Q: What does RPBE on r2SCAN geometries give for Pt dissolved in CZr (Fm-3m) (Δμ_i ≤ 0 and vacancy E_f ≥ 0 as the only bounds on the rich limits, no limits from other compounds) (remark: the same calculation in r2SCAN missed its lab check; this route is in doubt)?
A: The activation energy for Zr-vacancy-mediated diffusion at equilibrium under Zr-rich conditions, referenced to the most stable site is 11.01 eV and the equilibrium E_a for Zr-vacancy-assisted diffusion from the ground-state site, C-rich is 8.57 eV.